DFT results

YAl2N3 (No. 36) by PET-OMat-S (machine-learned potential) → atomic volume 12.6 Å³ per atom